DFT results

With r2SCAN+rVV10, we obtain for the (1 1 0) TiCoNiZn surface (space group F-43m) (6.1 Å slab) a work function of 4.6 eV. Calculations on CaScSb (space group I4/mmm) with r2SCAN yield a lattice constant a of 4.535 Å, a lattice constant c of 16.17 Å, a density of 4.131 g/cm³, a mean distance to the nearest neighbour of 3.128 Å and a shortest distance between two atoms of 3.071 Å. Calculations on the neutral O vacancy (V_O) (site 3 of 3) in Ti4CO5 (space group P-1) (supercell size: 30 atoms) with GFN1-xTB (tight binding) yield a density of states within about 0.4 eV of the Fermi level of 1.381 states/eV per atom. Calculations on Zr2N2O (space group I4/mmm) with SevenNet-0 (machine-learned potential) yield a volume of 18 Å³ per atom. With r2SCAN, we obtain for a Mg-for-In substitution (Mg_In) (4-fold site) in In2CuAu3Sn3 (space group P3m1) (substituted fraction x = 1/8) a density of states within about 0.4 eV of the Fermi level of 0.336 states/eV per atom. Calculations on Pd2Sn4Sb (space group R-3m) with PBEsol yield an elastic constant C33 of 103.4 GPa, an elastic constant C44 of 18.24 GPa, a Poisson's ratio (Hill average) of 0.396, a longitudinal speed of sound in a polycrystal of 3.600 km/s, a transverse speed of sound in a polycrystal of 1.496 km/s and an elastic Debye temperature of 175.5 K. Calculations on a Bi-for-Hf substitution (Bi_Hf) in Ca2HfO4 (space group Pbam) (substituted fraction x = 1/4) with PET-OMat-S (machine-learned potential) yield a substitution energy of 7.9 eV. With HSE06+BSE, we obtain for MgGe2O5 (space group C2/c) a refractive index at 589 nm with excitons of 1.833. Calculations on a P-for-C substitution (P_C) (site 4 of 4) in GeSi3C3Sn (space group C2) (substituted fraction x = 1/12) with MACE-MPA-0 (machine-learned potential) yield a substitution energy of -0.5 eV. With PBEsol, we obtain for SrNi2Si (space group Pmmn) (remark: without LO-TO splitting) a highest zone-center phonon of 403 cm⁻¹. With SG4, we obtain for Ti3W3Al2C4 (space group P3m1) a density of states within about 0.4 eV of the Fermi level of 0.461 states/eV per atom. With PBEsol, we obtain for the (10-10) surface of Ni3Au2CuSn6 (space group P-31m) (18.3 Å film) a density of states within about 0.2 eV of the Fermi level of 0.529 states/eV per atom. Calculations on the neutral Al vacancy (V_Al) in TiWMoAl (space group F-43m) (32-atom simulation cell, with respect to the elemental phases) with r2SCAN yield a formation energy of 2.0 eV. Calculations on the (101) surface of BaCaGa (space group P4/nmm) (4.3 Å film) with HSE06 yield a density of states within about 0.2 eV of the Fermi level of 0.896 states/eV per atom. Calculations on a two-dimensional (2D) nanosheet of ordered Mg0.5Zn0.5Sn3O4 with LAK (remark: doubtful) yield an electron affinity of 2.2 eV. Calculations on neutral H at an interstitial site (H_i) in ordered Hf0.8Zr0.2S0.2Se1.8 (space group P3m1) (supercell size: 45 atoms) with PBEsol (remark: doubtful) yield a net spin moment of the cell of 0.000 μB and a largest spin moment on one atom of 0.000 μB. Calculations on a neutral Hf antisite on the Pt site (Hf_Pt) in HfPtS2Se2 (space group P-3m1) (supercell size: 24 atoms) with HSE06 yield a theoretical widest gap near the Fermi level of 0.981 eV and a theoretical gap between filled and empty levels of 0.981 eV. With r2SCAN, we obtain for a Cu-for-Pt substitution (Cu_Pt) (next to 12 Pt) in MgPt7 (space group Fm-3m) (substituted fraction x = 1/28) a substitution energy of -0.1 eV. With r2SCAN, we obtain for a Mg-for-Ag substitution (Mg_Ag) (next to 8 Ag and 4 Ga) in ordered Ag3Ga0.5Al0.5 (space group P4/mmm) (substituted fraction x = 1/24) a density of states within about 0.4 eV of the Fermi level of 0.292 states/eV per atom. With r2SCAN, we obtain for MgCd5Y8Ag2 (space group I4/mmm) a density of states within about 0.4 eV of the Fermi level of 0.769 states/eV per atom and an energy of mixing from Mg3Y4Ag and Cd3Y4Ag in the P4/mmm structure of -1.114 meV/atom. Calculations on a neutral P antisite on the Pd site (P_Pd) in LaPd4P2 (space group P4_2/mnm) (28-atom simulation cell, with respect to the elemental phases) with PET-OMAD-S (machine-learned potential) yield a formation energy of 0.9 eV. Calculations on a Mo-for-Ta substitution (Mo_Ta) (site 2 of 7) in ordered Ta0.9375Nb0.0625 (space group Cmmm) (substituted fraction x = 1/45) with r2SCAN+SOC yield a density of states within about 0.4 eV of the Fermi level of 1.287 states/eV per atom. With r2SCAN+rVV10, we obtain for the (1 1 0) Ni3CuAl2 surface (space group P4/mmm) (6.1 Å slab) a work function of 5.0 eV. With PBEsol, we obtain for Co5Ni4Cu3 (space group Cm) a formation energy of 0.1 eV per atom.